Simulation summary

Q: What does r2SCAN with spin-orbit coupling give for K₃TlF₄ [Pm-3m]?
A: The spin splitting at the valence edge in r2SCAN is 0.000 meV, the Rashba coefficient of the valence edge in r2SCAN is 0.00 eV Å, the spin splitting at the conduction edge in r2SCAN is 0.000 meV, the Rashba coefficient of the conduction edge in r2SCAN is 0.00 eV Å and the valley splitting of the valence edge in r2SCAN is 0.000 meV.